DFT results

- *CH3CH(CH3)NH2 → *CH3CH(CH3)NH + *H on Ni2Al3(10-11) (Al-terminated): rev-vdW-DF2 d(N–H) at the transition state for the bond being cleaved 1.53 Å, magnitude of the imaginary vibrational wavenumber at the saddle point, slab kept rigid 1246 cm⁻¹, Q_ads^TS (Bader, net) -0.90 e, ZPVE correction to the forward barrier height -0.24 eV